Computed values

| formula | space group | case | theory | remark | result |
|---|---|---|---|---|---|
| m-zirconia | - | fluorine–hydrogen defect pair (Fᵢ–Hᵢ), in its lowest form at each charge | HSE06 | the pair may not be bound; not checked against measurements | transition level above the valence band top at a hydrostatic volume change of -1.5% (0/-2) 4.396 eV; transition level above the valence band top at a hydrostatic volume change of +1.5% (0/-2) 4.392 eV; transition level above the valence band top at +2% biaxial strain in the (001) plane (0/-2) 4.278 eV; transition level above the valence band top at -1% strain under uniaxial stress along [100] (0/-2) 4.431 eV; transition level above the valence band top at +1% strain under uniaxial stress along [100] (0/-2) 4.344 eV |
| one Ru atom on free-standing monolayer 1H-TaS2 with one S vacancy in the upper face | - | - | r2SCAN+rVV10 on rev-vdW-DF2 geometries | not checked against measurements; a trap on the path costs more to leave; from below, a trap on the path costs more to leave; noisy, as this method makes the sheet falsely magnetic | barrier to pass through the sheet from where it lands (from above) 1.92 eV; barrier to pass through the sheet from where it lands (from below) 1.65 eV |
| reaction Ti(C6H6)2* → Ti(cyclo[CCHCHCHCHCH])(C6H6)* + H* on Al-terminated Al3Ti(110) | - | - | optB88-vdW//rev-vdW-DF2 | this method puts whole depositions too far uphill | reaction energy (each species adsorbed separately) -0.37 eV |
| β-Si3N4 | P63/m | interstitial H next to interstitial H, charge -1, spin 1/2, about Cs symmetry, nucleus: N with 3 Si at 1.71 to 1.75 Å, 1.75 Å from the atom with the most spin, mean of 2 alike, the lower in isotropic coupling's size of 2 such | r2SCAN on HSE06 geometries | this charge is never the stable one; in a test radical the isotropic part was over 25% off the all-electron value | isotropic ¹⁴N hyperfine coupling a 12.5 MHz; axial ¹⁴N hyperfine coupling b (A∥ = a + 2b) 1.23 MHz |